First-principles data

With r2SCAN+rVV10, we obtain for neutral P_I in CdHgPI [#25] (32-atom cell, from the pure elements) (remark: doubtful: it includes the strain energy of another functional's geometry) a formation energy of 3.1 eV. Calculations on neutral Va_N (next to 3 Si and 1 Zn) in ZnSiN2 [#156] (36-atom cell, from the pure elements) with LDA yield a formation energy of 5.2 eV.